With MACE-MPA-0+D3(BJ) (machine-learned potential), we obtain for Ca2LaBiO6 (R-3) a G_Hill of 50.32 GPa, a VRH-averaged elastic modulus E of 131.0 GPa, a second-order elastic constant C11 of 206.1 GPa, a second-order elastic constant C12 of 97.41 GPa, a second-order elastic constant C13 of 69.25 GPa and a second-order elastic constant C33 of 138.1 GPa.

Calculations on TaFe₄Cd intermetallic (F4̄3m) with PBEsol+DMFT yield a calculated energy band gap of 0.0 eV.

With WC, we obtain for Hg₂Sn₄Se₅Te (P3m1) a N(E) within ~0.4 eV of E_F of 0.280 states/eV per atom.

With r2SCAN+D3(BJ), we obtain for In2STe2 (P2/m) a formation enthalpy of -0.5 eV per atom.

With DFT-r2SCAN, we obtain for Rh₅TlAl₄ intermetallic (P4/mmm) a formation enthalpy of -0.9 eV per atom.

With DFT-PBEsol, we obtain for RbAg₂PS₄ (I4̄2m) (remark: without LO-TO splitting) an ω_max(Γ) of 513 cm-1.

Calculations on Pd₂Pt₆Zr intermetallic (Imm2) with DFT (LDA) yield a N(E) within ~0.2 eV of E_F of 0.908 states/eV per atom.

Calculations on Pd₄Au₂Ag₃ intermetallic (C2/m) with DFT-PBEsol (remark: without LO-TO splitting) yield an ω_max(Γ) of 193 cm-1.

With DFT-r2SCAN, we obtain for SrYCuS₂Se (Cmcm) a direction-averaged hole mass m_h (harmonic mean) of 0.644 m_0.

With optPBE-vdW, we obtain for Fe₅Tl intermetallic (P4/mmm) a N(E) within ~0.2 eV of E_F of 0.923 states/eV per atom, a spin polarization P close to the Fermi level of -43.14 % and a maximum local spin moment of 2.584 Bohr magnetons.

Calculations on germanium dioxide (GeO₂) (Pa3̄) with PET-OMat-S (machine-learned potential) yield a longitudinal sound speed in the polycrystalline material of 8.065 km s⁻¹, a polycrystalline transverse sound velocity of 4.664 km s⁻¹ and a θ_D from the mean sound velocity of 740.2 K. In the lab, GeO2 (amorphous) shows a longitudinal speed of sound of 3.61 km/s (290 K). In the lab, GeO2 (rutile, P42/mnm) shows a transverse speed of sound of 4.9 km/s (298 K) and a Debye temperature of 773.3 K (293 K, from elastic constants, Hill average of single-crystal elastic constants, ultrasonic pulse).

With revM11, we obtain for rocksalt cadmium sulfide (+3.6% (111) biaxial strain, out-of-plane dimension fixed) a calculated minimum direct band gap of 6.969 eV. Measurements on unstrained CdS (hexagonal, P63mc) find a band gap of 2.42 eV.

Calculations on the iridium tin sulfide IrSnS₄ (P2/m) with r2SCAN+D3(BJ) yield a N(E) within ~0.2 eV of E_F of 0.443 states/eV per atom, a G_Hill of 35.95 GPa, a VRH-averaged elastic modulus E of 90.23 GPa and a ν (Hill average) of 0.255.

With DFT (LDA), we obtain for LiYbCu2P2 (P-3m1) (remark: doubtful: differences from other cells or methods may come from unequal k-meshes, smearings or other settings) a N(E) within ~0.2 eV of E_F of 0.080 states/eV per atom.

With DFT-HSE06, we obtain for VW₃Se₅Te₃ (P3m1) a magnetization M of 0.1 μB/atom.

Calculations on K₂Rb₂TeSe (Imma) with DFT-r2SCAN yield an average electron effective mass of 0.32 m_0.

Calculations on the gold silicide Au₄Si (I4/m) with BEEF-vdW yield a N(E) within ~0.2 eV of E_F of 0.325 states/eV per atom.

Calculations on Sr₂Si₃O₈ (C2/m) with DFT-r2SCAN yield a median of the optical transition energies of 13.01 eV.

With DFT-PBEsol, we obtain for MnRhCoAl intermetallic (F4̄3m) a calculated energy band gap of 0.0 eV.

With DFT (LDA), we obtain for SrPbGe2O6 (Fm-3m) (+0.75% uniaxial strain along [111]) a cell volume per atom of 11 Å^3/atom.

Calculations on the lithium gallium manganese selenide Li₂GaMnSe₄ (P2/m) (at the lattice parameters of Li₂ScMnSe₄) with DFT-r2SCAN yield a N(E) within ~0.2 eV of E_F of 0.218 states/eV per atom, a spin polarization P close to the Fermi level of 96.95 % and a maximum local spin moment of 4.046 Bohr magnetons.

With r2SCAN+rVV10, we obtain for MnPdSeS₃ (Cm) (+0.8% strain applied along the [010] axis) a calculated energy band gap of 0.0 eV.

Calculations on NbMo₃Se₆Te₂ (P3m1) (under 2 GPa) with HSE06+D3(BJ) yield a N(E) within ~0.4 eV of E_F of 0.211 states/eV per atom.

With TASK, we obtain for the calcium gallium oxide Ca₃Ga₂O₆ (I4/mmm) (+2% strain applied along the [100] axis) a median of the optical transition energies of 10.66 eV.

With r2SCAN+D3(BJ), we obtain for SnH₃Cl (Cmc2₁) (under 1 GPa) an average electron effective mass of 0.45 m_0.

With DFT-HSE06, we obtain for La₈Sb₂Te₄SeS (C2/m) a cell volume per atom of 32 Å^3/atom.

Calculations on SnSiO₄ (Cc) (under +4.5% shear between [001] and [010]) with PET-MAD-S 1.6 (machine-learned potential) yield an energy difference ΔE with respect to the unstrained lattice of 2.230 meV per atom and a shear stress of 0.786 GPa.

With DFT-PBEsol, we obtain for MgTiCuGa intermetallic (Pmmm) a lowest ω_opt(Γ) (< 0 if imaginary) of 77.60 cm-1.

With HSE06+BSE, we obtain for NaSrHfNbO6 (F-43m) an E_b^exc of the direct-exciton ground state of 0.682 eV and a BSE refractive index at 589 nm of 2.200.

With DFT (LDA), we obtain for SiBi4Se7 (P-3m1) a cell volume per atom of 26 Å^3/atom.

With DFT-r2SCAN, we obtain for the strontium copper oxide Sr₂Cu₂O₅ (Pbam) (-2% strain applied along the [001] axis) a longest O–neighbour distance in the first coordination sphere of 2.105 Å and an avg. transverse strain ε_T of 0.747 %.

With DFT-r2SCAN, we obtain for the scandium nickel aluminum silicide Sc₂Ni₄AlSi₃ (P4̄m2) a cell volume per atom of 14 Å^3/atom.